Calculated properties

ZrCuAuAl in P$\bar{6}$m2, #187 / r2SCAN / mean interband ε2 from 800 to 2500 nm: 25
Gd$_{8}$Sn$_{3}$O$_{8}$ in C2/m, #12 / r2SCAN / electrons per atom (filled shells, Sn 5p): 3.1 / band centre from the Fermi level (filled shells, Sn 5p): -1.65 eV / electrons per atom (filled shells, O 2p): 4.8 / band centre from the Fermi level (filled shells, O 2p): -5.14 eV
Tl$_{2}$PaI$_{2}$Br$_{4}$ in C2/m, #12 / r²SCAN+rVV10 / volume: 37.3 Å³/atom
Mn$_{4}$P$_{6}$ON$_{12}$ in I$\bar{4}$3m, #217 / r2SCAN / mean electron effective mass: 1.30 m_e
Hf$_{2}$W$_{2}$C$_{3}$ in C2/m, #12 / r2SCAN / states at the Fermi level: 0.37 per eV per atom
NaFeBr$_{3}$ in Ama2, #40 / r²SCAN+U+rVV10 / nearest neighbours (Fe–Br): 2.41 Å / nearest neighbours (Na–Br): 2.87 Å
SrLaCu$_{2}$ in R3m, #160 / r²SCAN+rVV10 / elastic constant (C11): 56.7 GPa / elastic constant (C12): 35.6 GPa / elastic constant (C13): 17.9 GPa / elastic constant (C33): 35.7 GPa / elastic constant (C44): 8.9 GPa / elastic constant (C14): 3.8 GPa
K$_{3}$MoCl$_{6}$ in P2$_{1}$/c, #14 / r²SCAN+U+rVV10 / mean Bader basin volume (K): 21.0 Å³ / mean Bader basin volume (Mo): 14.0 Å³ / mean Bader basin volume (Cl): 31.6 Å³
Dy2MgGe2 in P4/mbm / r2SCAN / absorption of a small sphere in water (400 to 700 nm): 11 μm²/μm³ / absorption of a small sphere in water (700 to 1350 nm): 4.9 μm²/μm³
MgPtTeO$_{6}$ in P4$_{2}$nm, #102 / r2SCAN / electrons per atom (filled shells, Pt 5d): 7.6 / band centre from the valence band top (filled shells, Pt 5d): -3.83 eV / electrons per atom (filled shells, Te 5s): 0.7 / band centre from the valence band top (filled shells, Te 5s): -10.74 eV / electrons per atom (filled shells, Te 5p): 1.3 / band centre from the valence band top (filled shells, Te 5p): -6.54 eV
Ba3Pd4Ge4 in Immm / r2SCAN / formation energy: -0.72 eV/atom
BaAg$_{2}$TiS$_{4}$ in I222, #23 / r2SCAN / elastic constant (C44): 14.0 GPa / elastic constant (C55): 10.1 GPa / elastic constant (C66): 19.3 GPa
CrSiTe$_{4}$ in C2/m, #12 / r²SCAN+rVV10 / plasma frequency: 2.83 eV / rms Fermi velocity: 5.53 ×10⁵ m/s / resistivity times mean free path: 35.3 ×10⁻¹⁶ Ω m² / lowest plasma frequency: 1.30 eV / highest plasma frequency: 3.49 eV / resistivity times mean free path along best axis: 23.3 ×10⁻¹⁶ Ω m²
Na$_{2}$In$_{2}$GeS$_{6}$ in Cc, #9 / r²SCAN+rVV10 / gap slope with pressure: -82.3 meV/GPa / calculated gap slope with log volume: 1.94 eV / calculated least direct gap slope with log volume: 1.94 eV / hydrostatic bulk modulus: 23.6 GPa
BaSnS$_{2}$ in P2$_{1}$/m, #11 / r²SCAN+rVV10 / calculated least direct gap: 1.09 eV / calculated band gap with spin-orbit coupling: 1.00 eV; vs experimental value: BaSnS2 (monoclinic, P21/c): band gap 2.4 eV
AgHg$_{2}$RhF$_{8}$ in P2/m, #10 / r²SCAN+rVV10 / electrons per atom (filled shells, F 2p): 5.6 / band centre from the valence band top (filled shells, F 2p): -4.57 eV